Calculated properties

Q: What does transition-state theory on HSE06-D3(BJ)//r2SCAN+rVV10 give for the ligand transfer O* + COCl2 → O-COCl* + Cl*, which hands Cl to a top Sn atom (originally bonded to 5 O) on clean SnO2(110) (rutile) (1.29 nm² slab cell) (remark: not checked against measurements; sensitive to the slab's thickness)?
A: The log₁₀ k at 150 °C (k in s⁻¹, from the initial state) is 9.6, the log₁₀ k at 250 °C (k in s⁻¹, from the initial state) is 10.0 and the log₁₀ k at 350 °C (k in s⁻¹, from the initial state) is 10.3.

Task: estimate the transition-state theory on HSE06-D3(BJ)//r2SCAN+rVV10 result for the reaction O-H* + YCp3 → O-Y(C5H5)2* + CpH (first ligand exchange) on α-Al2O3(0001) hydroxylated to 15.3 bridging OH/nm² (A_cell = 1.37 nm²) (remark: r2SCAN+rVV10 missed its lab check on barriers).
Answer: log10 of the rate constant (s⁻¹) for reaction from the adsorbed state at 100 °C -0.4, log10 of the rate constant (s⁻¹) for reaction from the adsorbed state at 200 °C 2.4, log10 of the rate constant (s⁻¹) for reaction from the adsorbed state at 300 °C 4.2 and log10 of the rate constant (s⁻¹) for reaction from the adsorbed state at 400 °C 5.4

Task: estimate the transition-state theory on rev-vdW-DF2//r2SCAN+rVV10 result for the reaction ZrCp(NMe2)3 → Zr(C5H5)(NMe2)2* + NMe2* (dissociative adsorption) on bare TiN(100) surface (in-plane supercell area 1.16 nm²) (remark: r2SCAN+rVV10 missed its lab check on barriers; a structure isn't fully relaxed; crowded by its periodic images; its electronic state is in doubt).
Answer: log10 of the rate constant in s⁻¹ from the adsorbed state at 100 °C 2.1, log10 of the rate constant in s⁻¹ from the adsorbed state at 200 °C 4.4, log10 of the rate constant in s⁻¹ from the adsorbed state at 300 °C 5.9 and log10 of the rate constant in s⁻¹ from the adsorbed state at 400 °C 6.9

Q: What does transition-state theory on rev-vdW-DF2//r2SCAN+rVV10 give for the reaction NH2* + H* → NH3(g) (recombinative desorption) at two neighbouring top atoms (Ga-NH2 and Ga-H) on otherwise hydrogen-covered Al0.5Ga0.5N(0001) surface (0.75 ML H (per top-layer atom), cell area 1.02 nm²) (remark: r2SCAN+rVV10 missed its lab check on barriers; one random arrangement of the alloy; the products lie above the transition state; the surface rearranged as it relaxed)?
A: The log₁₀ k from the initial state at 700 °C, with k in s⁻¹ is 5.4, the log₁₀ k from the initial state at 900 °C, with k in s⁻¹ is 6.9 and the log₁₀ k from the initial state at 1100 °C, with k in s⁻¹ is 7.9.

Task: estimate the transition-state theory on rev-vdW-DF2//r2SCAN+rVV10 result for the reaction H* + H* → H2(g) (recombinative desorption) at a threefold atom at the trench's edge and the dimer atom that it bears (In-H and As-H) on otherwise clean InAs(001)-β2(2×4) surface (in-plane supercell area 2.96 nm²) (remark: r2SCAN+rVV10 missed its lab check on barriers).
Answer: lg(k/s⁻¹) at 400 °C 3.7, lg(k/s⁻¹) at 550 °C 5.5 and lg(k/s⁻¹) at 700 °C 6.7

Q: What does transition-state theory on rev-vdW-DF2//r2SCAN+rVV10 give for the etch step (*N)3SiF + HF(g) + HF(g) → (*N)2SiF2 + *NH + HF(g) (HF breaking the Si-N back bond, with a second HF as the proton's relay) on a-Si3N4 surface model with 4.3 NH2 sites and 4.3 NH sites per nm² (at the silicon atom that originally has one 1.61 Å Si-F bond and 1.74, 1.74 and 1.75 Å Si-N bonds, losing the 1.74 Å bond, 1.16 nm² per cell) (remark: r2SCAN+rVV10 missed its lab check on barriers; a barrierless path may exist; a higher saddle may lie on the way; a lower path may exist; a proton is already shared or passed in the adsorbed state; its edge-sharing tetrahedra may be unusually reactive; one patch of a glass that a learned potential made; one site of one small amorphous model; the surface is metastable, as it has a lower form)?
A: The log10 of the rate constant in s⁻¹ for reaction from the adsorbed state at 25 °C is -24.9, the log10 of the rate constant in s⁻¹ for reaction from the adsorbed state at 250 °C is -8.5 and the log10 of the rate constant in s⁻¹ for reaction from the adsorbed state at 600 °C is 0.2.

Q: What does transition-state theory on r2SCAN+rVV10 give for the reaction SiCl4 → SiCl3* + Cl* (dissociative adsorption) on unpassivated Ta(110) surface (in-plane supercell area 1.23 nm²) (remark: this method missed its lab check on barriers)?
A: The log10 of the rate constant in s⁻¹ from the adsorbed state at 100 °C is 11.0, the log10 of the rate constant in s⁻¹ from the adsorbed state at 200 °C is 11.3, the log10 of the rate constant in s⁻¹ from the adsorbed state at 300 °C is 11.5 and the log10 of the rate constant in s⁻¹ from the adsorbed state at 400 °C is 11.7.

Task: estimate the transition-state theory on r2SCAN+rVV10 result for the reaction OH* + H* → O* + H2(g) (elimination from an adsorbed fragment; the group's H leaves with the other site's H) at two bonded surface atoms (In-OH and N-H) on otherwise clean InN(10-10) (1.61 nm² cell) (remark: not checked against measurements; a spin crossing wasn't calculated; the surface rearranged as it relaxed).
Answer: log10 k (s⁻¹) for barrier crossing from the initial state of the path, 400 °C -21.6, log10 k (s⁻¹) for barrier crossing from the initial state of the path, 550 °C -15.2 and log10 k (s⁻¹) for barrier crossing from the initial state of the path, 700 °C -10.7

Task: estimate the transition-state theory on rev-vdW-DF2//r2SCAN+rVV10 result for the reaction OMe* + H* → MeOH (ligand's removal by adsorbed hydrogen; following MeOH → OMe* + H*) on unpassivated Al(111) surface (in-plane supercell area 1.10 nm²) (remark: not checked against measurements).
Answer: lg(k/s⁻¹) at 100 °C -0.5, lg(k/s⁻¹) at 200 °C 2.5, lg(k/s⁻¹) at 300 °C 4.4 and lg(k/s⁻¹) at 400 °C 5.8

Q: What does transition-state theory on r2SCAN+rVV10 give for the reaction SiHCl2* → SiHCl* + Cl* (decomposition of an adsorbed fragment; the group's Cl moves to a surface Ge atom that is three or more bonds from its site, and its Si atom bonds to a surface Ge atom that is two bonds from its site) at the two atoms of one dimer (Ge-SiHCl2 and Ge-H) on clean Ge(001)-(2×1) apart from the reaction site (in-plane supercell area 2.56 nm²) (remark: this method missed its lab check on barriers; a state with two lone dangling bonds may have a lower, spin-polarized form; the reference surface relaxed to a lower form)?
A: The lg(k/s⁻¹) at 300 °C is 2.3, the lg(k/s⁻¹) at 400 °C is 3.9 and the lg(k/s⁻¹) at 500 °C is 5.1.

Q: What does transition-state theory on ωB97M-V//r2SCAN+rVV10 give for the reaction H2O → OH* + H* (dissociative adsorption) on bare GaAs(110) surface (in-plane supercell area 1.35 nm²) (remark: r2SCAN+rVV10 missed its lab check on barriers)?
A: The log10 of the rate constant in s⁻¹ from the adsorbed state at 400 °C is 1.5.

Task: estimate the transition-state theory on RPBE//r2SCAN+rVV10 result for the reaction F* + H* → HF(g) (recombinative desorption) at facing atoms of two dimer rows (Si-F and Ge-H) on otherwise H-covered Si(001)-2×1 (2.36 nm² cell) (remark: r2SCAN+rVV10 missed its lab check on barriers; a state with two lone dangling bonds may have a lower, spin-polarized form).
Answer: log₁₀[k(400 °C)/s⁻¹] for the barrier-crossing step -6.7, log₁₀[k(600 °C)/s⁻¹] for the barrier-crossing step -2.1, log₁₀[k(800 °C)/s⁻¹] for the barrier-crossing step 0.8 and log₁₀[k(1000 °C)/s⁻¹] for the barrier-crossing step 2.8

Q: What does transition-state theory on rev-vdW-DF2//r2SCAN+rVV10 give for the reaction Cl* + H* → HCl(g) (recombinative desorption) at two bonded surface atoms (Al-Cl and As-H) on otherwise uncovered AlAs(110) (A_cell = 1.36 nm²) (remark: r2SCAN+rVV10 missed its lab check on barriers; the products lie above the transition state)?
A: The log₁₀[k(400 °C)/s⁻¹] for the barrier-crossing step is 3.0, the log₁₀[k(550 °C)/s⁻¹] for the barrier-crossing step is 4.9 and the log₁₀[k(700 °C)/s⁻¹] for the barrier-crossing step is 6.2.

Q: What does transition-state theory on r2SCAN+rVV10 give for the etch step *RuO3 + *F → RuO3F(g) (the Ru is an adatom, and takes F from the terrace) on Ru(10-10) with 4.4×10¹⁴ cm⁻² F adsorbed on the terrace (0.92 nm² slab cell) (remark: not checked against measurements; its electronic state is in doubt; r2SCAN+rVV10's magnetism here may be an artefact; the products lie above the transition state; the saddle may be that of another motion)?
A: The log10[k(25 °C)/s⁻¹] for crossing the barrier is 9.2, the log10[k(250 °C)/s⁻¹] for crossing the barrier is 10.7 and the log10[k(600 °C)/s⁻¹] for crossing the barrier is 11.5.

Q: What does transition-state theory on HSE06-D3(BJ)//r2SCAN+rVV10 give for the reaction NH2* + MeOH → OMe* + NH3 (surface group's replacement) on amorphous Si2N2O with 1.7 NH2, 3.4 OH and 3.4 NH per nm² (1.18 nm² cell) (remark: not checked against measurements; a more strongly bound state lies off this path; its edge-sharing tetrahedra may be unusually reactive; one patch of a glass that a learned potential made; the gas binds more strongly elsewhere, from where a barrier would be higher)?
A: The log10 of the rate constant (s⁻¹) for reaction from the adsorbed state at 100 °C is -2.7, the log10 of the rate constant (s⁻¹) for reaction from the adsorbed state at 200 °C is 0.5, the log10 of the rate constant (s⁻¹) for reaction from the adsorbed state at 300 °C is 2.5 and the log10 of the rate constant (s⁻¹) for reaction from the adsorbed state at 400 °C is 4.0.

Task: estimate the transition-state theory on HSE06-D3(BJ)//r2SCAN+rVV10 result for the reaction W(CO)6 → W(CO)5* + CO (neutral ligand's displacement) on monoclinic HfO2(-111) ALD starting surface with 2.3 terminal hydroxyls and 2.3 bridging hydroxyls (OH) per nm² (in-plane supercell area 1.31 nm²) (remark: not checked against measurements; a more strongly bound state lies off this path; the barrier may be largely the molecule's release from another site).
Answer: log10 of the rate constant in s⁻¹ from the adsorbed state at 100 °C -5.8, log10 of the rate constant in s⁻¹ from the adsorbed state at 200 °C -1.8, log10 of the rate constant in s⁻¹ from the adsorbed state at 300 °C 0.7 and log10 of the rate constant in s⁻¹ from the adsorbed state at 400 °C 2.5

Q: What does transition-state theory on r2SCAN+rVV10 give for the reaction AsH2C(CH3)3(g) → AsHC(CH3)3* + H* (dissociative adsorption; AsHC(CH3)3 goes to the Ga atom and H to the P atom) at two bonded surface atoms (bare Ga and bare P) on pristine (110) facet of GaP (A_cell = 1.25 nm²) (remark: this method missed its lab check on barriers)?
A: The log10 of the rate constant (s⁻¹) for reaction from the adsorbed state at 400 °C is 5.5, the log10 of the rate constant (s⁻¹) for reaction from the adsorbed state at 550 °C is 6.9 and the log10 of the rate constant (s⁻¹) for reaction from the adsorbed state at 700 °C is 7.9.

Q: What does transition-state theory on RPBE//r2SCAN+rVV10 give for the reaction O-Sc(C5H5)2* + O3 → O-Sc(C5H5)(C5H5O3)* (oxidant's insertion; following O-H* + ScCp3 → O-Sc(C5H5)2* + CpH; the grafted Sc is bonded to one O and one OH of the surface) on α-cristobalite SiO2(101) with 4.9 single silanols per nm² (1.63 nm² cell) (remark: not checked against measurements; one determinant describes ozone poorly)?
A: The log10 of the rate constant in s⁻¹ from the adsorbed state at 300 °C is 8.4 and the log10 of the rate constant in s⁻¹ from the adsorbed state at 400 °C is 8.9.

Q: What does transition-state theory on rev-vdW-DF2//r2SCAN+rVV10 give for the reaction O-Ti(OiPr)3* → O-TiH(OiPr)2* + Me2C=O (β-hydride elimination; following O-H* + Ti(OiPr)4 → O-Ti(OiPr)3* + iPrOH; the grafted Ti is bonded to one O and one OH of the surface) on hydroxylated TiO2 (anatase) (001), 4.7 terminal OH/nm^2 (in-plane supercell area 1.28 nm²) (remark: not checked against measurements; the products lie above the transition state; the saddle may be that of another motion)?
A: The lg(k/s⁻¹) at 100 °C is -14.6, the lg(k/s⁻¹) at 200 °C is -8.7, the lg(k/s⁻¹) at 300 °C is -4.9 and the lg(k/s⁻¹) at 400 °C is -2.2.

Task: estimate the transition-state theory on RPBE//r2SCAN+rVV10 result for the etch step *TiI3 + *I → TiI4(g) (the Ti is an adatom, and takes I from the terrace) on Ti(0001) with 0.8 I per nm² on its terrace (1.19 nm² cell) (remark: not checked against measurements; its electronic state is in doubt; r2SCAN+rVV10's magnetism here may be an artefact; the products lie above the transition state).
Answer: log10[k(25 °C)/s⁻¹] for crossing the barrier 5.4, log10[k(250 °C)/s⁻¹] for crossing the barrier 8.5 and log10[k(600 °C)/s⁻¹] for crossing the barrier 10.1

Task: estimate the transition-state theory on rev-vdW-DF2//r2SCAN+rVV10 result for the reaction N2H4 → NHNH2* + H* (dissociative adsorption) on bare monoclinic ZrO2(-111) (A_cell = 1.33 nm²) (remark: r2SCAN+rVV10 missed its lab check on barriers; a higher saddle may lie on the way).
Answer: log10 of the rate constant (s⁻¹) for reaction from the adsorbed state at 100 °C 1.9, log10 of the rate constant (s⁻¹) for reaction from the adsorbed state at 200 °C 4.2, log10 of the rate constant (s⁻¹) for reaction from the adsorbed state at 300 °C 5.8 and log10 of the rate constant (s⁻¹) for reaction from the adsorbed state at 400 °C 6.9

Q: What does transition-state theory on rev-vdW-DF2//r2SCAN+rVV10 give for the reaction H2O → OH* + H* (dissociative adsorption) on bare Cu(111) (0.88 nm² cell) (remark: r2SCAN+rVV10 missed its lab check on barriers)?
A: The log10 of the rate constant in s⁻¹ from the adsorbed state at 300 °C is 3.3 and the log10 of the rate constant in s⁻¹ from the adsorbed state at 400 °C is 4.7.

Q: What does transition-state theory on RPBE//r2SCAN+rVV10 give for the reaction Al(CH3)2* → AlCH3* + CH3* (decomposition of an adsorbed fragment; the group's CH3 moves to a surface Al atom that is three or more bonds from its site, and its Al atom bonds to a surface N atom that is two bonds from its site) at two bonded surface atoms (Al-H and N-Al(CH3)2) on otherwise uncovered AlN(10-10) (A_cell = 1.23 nm²) (remark: r2SCAN+rVV10 missed its lab check on barriers)?
A: The log₁₀[k(1100 °C)/s⁻¹] for the barrier-crossing step is 11.6, the log₁₀[k(1350 °C)/s⁻¹] for the barrier-crossing step is 11.7 and the log₁₀[k(1600 °C)/s⁻¹] for the barrier-crossing step is 11.8.

Q: What does transition-state theory on ωB97M-V//r2SCAN+rVV10 give for the reaction O-Sn(iPr)(NMe2)2* + H2O → O-Sn(iPr)(NMe2)(OH)* + HNMe2 (co-reactant's ligand exchange; following O-H* + Sn(iPr)(NMe2)3 → O-Sn(iPr)(NMe2)2* + HNMe2; the grafted Sn is bonded to one O and one OH of the surface) on hydroxylated wurtzite ZnO(0001), with 5.6 bridging OH per nm² (1.08 nm² cell) (remark: r2SCAN+rVV10 missed its lab check on barriers; a higher saddle may lie on the way; a lower path may exist; the barrier may be largely the molecule's release from another site; the polar slab has an unscreened field)?
A: The log10 of the rate constant in s⁻¹ from the adsorbed state at 400 °C is 5.7.